Calculated properties

Within r2SCAN+rVV10, an N dangling bond (backed by two Si and one Ga) near the interface of Si3N4 on the polar faces of GaN (1.1 Å into the amorphous Si3N4 from interface 1, the Ga face, (0001), of GaN against Si3N4, total charge 0, reaction: N• + H2 → N-H + H) (remark: one path at one site in one model; the released atom ends up bonded, not free; the products have a lower arrangement; not checked against measurements) is found to have an energy of the final state relative to the neutral dangling bond alone and H2 in the gas of 0.81 eV.